{"compound": "CsCuO", "space_group": "Cmcm", "method": "r2SCAN+rVV10", "density [g/cm³]": 4.67, "energy above competing phases [meV/atom]": -48, "cohesive energy [eV/atom]": 3.68}